With r²SCAN+U+rVV10, we obtain for Ni₃SnO₅ (P2₁/c) a net magnetic moment of 0.00 μB per atom.